Task: estimate the r²SCAN molecular dynamics result for the recoil ejection of GeCl from the surface of initially bare Ge(100), with buckled dimers (p(2×2)), then modified (added HCl: 3.1 per nm²) (kick along the outward normal to the group GeCl as a whole, which has 3 Ge-Ge bonds to the surface and whose Ge lies 2.03 Å below the highest atom, 1.28 nm² cell at 0 K, one trajectory after a recoil of 6.964 eV).
Answer: greatest force pulling the GeCl back 3.49 eV/Å, rise of the GeCl at the greatest force 0.970 Å, angle of its flight from the normal (as the GeCl comes clear) 34 degrees, kinetic energy of its lateral motion (as the GeCl comes clear) 0.28 eV, kinetic energy of its rotation and vibration (as the GeCl comes clear) 0.10 eV and kinetic energy of the slab (as the GeCl comes clear) 0.47 eV